First-principles data

MnTiO3 (R3c) (-0.75% biaxial strain in the (0001) plane) was studied in PBEsol, where its computed bandgap energy equals 0.7 eV.